Simulation summary

Compound, Space group, System, Theory, Result
NbPtGe, Pnma, "(010) surface, 5.9 Å film", r2SCAN, surface energy 1.98 J/m²
BaMo2WSe3, "P21/m, no. 11", -, PET-MAD-S 1.6 (machine-learned potential), volume 22.9 Å³ per atom